Calculated properties

Task: estimate the r2SCAN result for a (10-14)-oriented surface of Sn2Al3Nb15 (R32).
Answer: surface formation energy 2.02 J/m^2

Q: What does r2SCAN+U give for a (110)-oriented surface of MoTaO4 (P-421m)?
A: The surface formation energy is 1.15 J/m^2.